Formula & Symmetry & Functional & Result \\
\hline
NaCuS & P6_3/mmc & r²SCAN+rVV10 & mass density 3.79 g cm⁻³; decomposition energy ΔEd (compound minus competing phases) 16 meV atom⁻¹; energy of cohesion 3.57 eV atom⁻¹ \\
CsMo3O8 & P-3m1 & r2SCAN & mass density 3.88 g cm⁻³; decomposition energy ΔEd (compound minus competing phases) 28 meV atom⁻¹; energy of cohesion 5.51 eV atom⁻¹ \\
Zn2MnCr3O8 & C2 & r2SCAN & mass density 5.38 g cm⁻³; energy of cohesion 5.01 eV atom⁻¹ \\
Na2Cu7S8 & R-3m & r2SCAN & mass density 4.30 g cm⁻³; decomposition energy ΔEd (compound minus competing phases) 15 meV atom⁻¹; energy of cohesion 3.59 eV atom⁻¹; density of states at the Fermi energy 0.41 per eV per atom \\